Computed values

GLLB-SC predicts that ordered Ga0.5Al0.5N (space group P3m1) ((0001) in-plane biaxial strain of +2.4%) has a hole effective mass m_h* harmonically averaged over directions of 0.556 m_0.

DFT-r2SCAN predicts that Ni4B3 (space group C2/c) ((001) in-plane biaxial strain of +2%) has a DOS within ~0.4 eV of E_F of 0.423 states/eV per atom, an E_strain of 9.252 meV per atom and a mean in-plane stress σ_∥ (positive = tensile) of 8.573 GPa.

PBE+D3(BJ) gives ordered InSe0.5S0.5 (space group P-3m1) ((0001) in-plane biaxial strain of +0.5%) an out-of-plane strain normal to (0001) of -0.347 %.

DFT-r2SCAN predicts that CuGaW2O8 (space group C2/c) ((100) in-plane biaxial strain of -1%) has a cell parameter a of 9.318 Å, a unit-cell edge length b of 11.26 Å, a cell length c of 4.886 Å, a crystallographic density D_x of 8.151 g/cm³, a mean nearest-neighbour distance of 1.881 Å and a minimum first-shell distance around W of 1.810 Å.

rSCAN predicts that ZrWAlC (space group P3m1) (P3m1 order with 33% unlike pairs) (remark: doubtful: it includes the strain energy of another functional's geometry) has a relative energy vs. P-6m2 ordering of -20.18 meV per atom.

CHGNet 0.3.0 (machine-learned potential) gives Hf2WVO8 (space group Cmmm) ((100) in-plane biaxial strain of -1%) an E_strain of 2.779 meV per atom and a mean in-plane stress σ_∥ (positive = tensile) of -3.713 GPa.

DFT-HSE06 gives Bi2Sc2Se3Te3 (space group Cm) a calculated E_g (direct) of 0.871 eV.

DFT-r2SCAN gives Sr2HfTiO6 (space group I4/m) (remark: doubtful) an average electron effective mass of 0.84 m_0.

GFN1-xTB (tight binding) predicts that Bi2Te2Se (space group R-3m) ((0001) in-plane biaxial strain of -1%) has an average volume per atom of 28 Å^3/atom.

DFT-PBEsol predicts that KLaTiBiO6 (space group F-43m) has a DOS within ~0.2 eV of E_F of 0.199 states/eV per atom.

SCAN gives PtAgRhAl (space group Pmmm) (remark: doubtful: it includes the strain energy of another functional's geometry) a formation energy per atom of -0.5 eV atom⁻¹.

PET-OMat-S (machine-learned potential) predicts that Ru2IrNi (space group P3m1) has a stiffness matrix element C44 of 98.70 GPa, an isotropic Poisson ratio (VRH) of 0.293, a longitudinal sound velocity v_l (polycrystalline) of 5.633 km/s, a transverse elastic wave velocity in the polycrystal of 3.048 km/s and a Debye temperature Θ_D from the average sound velocity of 426.8 K.

SevenNet-l3i5 (machine-learned potential) predicts that MgCdSn2O6 (space group R3) (+2% biaxial strain parallel to (0001), zero out-of-plane strain) has an E_strain of 11.33 meV per atom and a mean in-plane stress σ_∥ (positive = tensile) of 6.868 GPa.

DFT-PBE gives KLaO2 (space group R-3m) an average electron effective mass of 0.81 m_0.

DFT-PBEsol predicts that Zn2AsBr (space group P3m1) has a frequency of the lowest Γ-point optical mode (negative values denote imaginary frequencies) of 33.07 cm^-1.

MACE-MPA-0 (machine-learned potential) predicts that ordered Hf0.5Ti0.5N (space group P4/mmm) has a bulk modulus B of 267 GPa.